Computed values

According to PBEsol, MoFeSi (Pnma) has a K0 of 266 GPa. According to r2SCAN+U, cubic RbVF3 (Pm-3m) has a magnetic moment of 0.00 μ_B/atom. According to r²SCAN, the (111) surface of cubic V3Mn3C (Fd-3m) has an E_surf of 2.30 J/m2. At the r²SCAN level, triclinic In4WO5 (P-1) shows a mass per unit volume of 6.61 g/cc, a decomposition energy (negative if stable) of 78 meV/atom and an E_coh of 4.66 eV/atom. At the PBEsol level, the (111) surface of cubic NiRh4In3 (Im-3m) shows an E_surf of 1.94 J/m2. At the PBEsol level, tetragonal FeTh2N4 (I4/mmm) shows a volume of 12.4 Å³/atom. At the r²SCAN level, rhombohedral Nb5Fe3 (R-3m) shows a mass per unit volume of 8.35 g/cc, an E_coh of 5.61 eV/atom and a DOS(EF) of 0.922 per eV per atom. At the r²SCAN level, the (113) surface of tetragonal ErCrCoSi2 (P4/nmm) shows an E_surf of 1.84 J/m2. According to r²SCAN, tetragonal CaRuInGe2 (P4/nmm) (no spin) has a volume of 20.9 Å³/atom. At the r2SCAN+rVV10 level, monoclinic PtHfTeSe6 (P2/m) shows a volume of 27.0 Å³/atom. According to r2SCAN+rVV10, monoclinic RuPd3P5 (C2/c) (no spin) has a mass per unit volume of 6.73 g/cc, an E_coh of 4.61 eV/atom and a DOS(EF) of 0.283 per eV per atom. At the r2SCAN+U level, CuCoB2O5 (P-1) shows a largest atomic magnetic moment of 2.61 Bohr magnetons, a spontaneous magnetization of 0.00 T and a FM stabilisation energy against the most favourable competing order of -9 meV per magnetic atom.